Simulation summary

Task: estimate the PBEsol on r2SCAN geometries result for an Cu atom inserted into amorphous ZrB2 (seeded in the largest open-volume sites and relaxed, site-averaged) (remark: not checked against measurements; a learned potential made the glass).
Answer: solution energy relative to bulk Cu -0.08 eV

Task: estimate the DFT-r2SCAN result for Ta in an interstitial position in cubic titanium nitride (Fm-3m, cubic) (remark: not checked against measurements; it pushes an atom of Ti off its site).
Answer: solution energy of Ta relative to bulk Ta 10.47 eV

Task: estimate the DFT-r2SCAN result for the bound vacancy–fluorine pair in cubic copper (Fm-3m, cubic) (F coordinated by 12 Cu, vacancy formation energy included, F from HF releasing H2) (remark: not checked against measurements; it has a very soft mode at the vacancy, so its vibrations are rough).
Answer: solution energy E_sol including zero-point energy 1.99 eV

Q: What does RPBE on rescaled r2SCAN geometries give for O in an interstitial position in cubic niobium (Im-3m, cubic) (lowest-energy site, O coordinated by 6 Nb, relative to gas-phase O2) (remark: the same calculation in r2SCAN missed its lab check on heats of solution)?
A: The solution energy E_sol excluding zero-point energy is -3.40 eV and the ΔE_sol (with r2SCAN ZPE correction) is -3.37 eV.

Task: estimate the PBEsol on r2SCAN geometries result for La dissolved interstitially in amorphous silicon nitride SiN:H with 20% H (defect charge +2, EF at mid-gap, mean over cells (lowest-energy site in each)) (remark: not checked against measurements; the glass is a bond-switching model; charge or spin leaves the guest in some cells; the guest binds to a flaw of the glass in some cells).
Answer: solution energy relative to bulk La -0.96 eV and solution energy relative to an isolated La atom -5.70 eV

Q: What does DFT-r2SCAN give for an extra Zn atom in amorphous SiO2 (charge +1, Fermi level at mid-gap, mean over cells' lowest sites) (remark: not checked against measurements; a learned potential made the glass)?
A: The solution energy relative to bulk Zn is 2.14 eV and the solution energy relative to an isolated Zn atom is 0.67 eV.

Task: estimate the PBEsol on r2SCAN geometries result for an extra In atom in amorphous Ta2O5 (charge +1, Fermi level at mid-gap, mean over cells' lowest sites) (remark: not checked against measurements; a learned potential made the glass).
Answer: solution energy relative to bulk In -0.39 eV and solution energy relative to an isolated In atom -3.12 eV

Task: estimate the PBE0-D3(BJ) on r2SCAN+rVV10 geometries result for one He atom in densified form of amorphous SiO2 (at the minimum-energy site of one simulation cell, centre 2.76 Å from the closest atom of the guest-free glass, closest contact He···O = 2.78 Å) (remark: not checked against measurements; the glass is a bond-switching model).
Answer: incorporation energy relative to the isolated gas species (negative if bound) -0.03 eV

Q: What does r2SCAN on r2SCAN+rVV10 geometries give for one H2O molecule in amorphous HfAl2O5 (at one cell's lowest site, centred 2.27 Å from the nearest atom of the undisturbed glass, closest contact H to O 1.44 Å) (remark: not checked against measurements; a learned potential made the glass; for the intact gas, which may also react with the glass)?
A: The incorporation energy relative to the isolated gas species (negative if bound) is -0.20 eV.

Q: What does DFT-r2SCAN give for an additional Mg atom in organosilicate glass (SiCOH) with a 25% fraction of CH2 bridging groups (defect charge 0, energetically preferred site of each cell, arithmetic mean over cells) (remark: not checked against measurements; the glass is a bond-switching model)?
A: The solution energy relative to bulk Mg is 0.67 eV and the solution energy relative to an isolated Mg atom is -1.04 eV.

Q: What does DFT-r2SCAN give for a Co-for-Ti substitution in tetragonal TiAlN2 (I4_1/amd, tetragonal) (ordered phase of the alloy) (remark: not checked against measurements)?
A: The dissolution energy of Co with elemental bulk Co and Ti as reference states is 3.19 eV.

Q: What does r2SCAN on r2SCAN+rVV10 geometries give for one CO2 molecule in amorphous SiBCN with 8% H (modelled as Si28B24N54C8H10) (at one cell's lowest site, centred 2.62 Å from the nearest atom of the undisturbed glass, closest contact O to H 2.07 Å) (remark: not checked against measurements; the glass is a bond-switching model; for the intact gas, which may also react with the glass)?
A: The incorporation energy relative to the isolated gas species (negative if bound) is 0.09 eV.

Task: estimate the RPBE on rescaled r2SCAN geometries result for the bound O–vacancy pair, with the vacancy on the Si site, in cubic cobalt monosilicide (P2_13, cubic) (1 Si and 3 Co around the O atom, energy to form the vacancy counted, O2 gas as the O source, removed Si placed in a pure Si reservoir) (remark: not checked against measurements).
Answer: solution energy E_sol excluding zero-point energy 2.10 eV and ΔE_sol (with r2SCAN ZPE correction) 2.14 eV

Task: estimate the HSE06 on r2SCAN geometries result for an Al atom inserted into amorphous Si2N2O (defect charge +3, EF at mid-gap, mean over cells (lowest-energy site in each)) (remark: not checked against measurements; a learned potential made the glass; the guest binds to a flaw of the glass in some cells).
Answer: solution energy relative to an isolated Al atom -1.21 eV

Task: estimate the r2SCAN on r2SCAN+rVV10 geometries result for one H2 molecule in OSG (SiCOH) with two methyl groups per three Si atoms (modeled as Si27C18O45H54) (most favorable site in one cell, center to nearest glass atom 2.87 Å before insertion, shortest contact after insertion 2.73 Å for H–H) (remark: not checked against measurements; the glass is a bond-switching model).
Answer: incorporation energy relative to the isolated gas species (negative if bound) -0.03 eV

Task: estimate the RPBE on r2SCAN geometries result for an Rh atom inserted into amorphous WSi2 (seeded in the largest open-volume sites and relaxed, site-averaged) (remark: not checked against measurements; a learned potential made the glass).
Answer: solution energy relative to bulk Rh -1.85 eV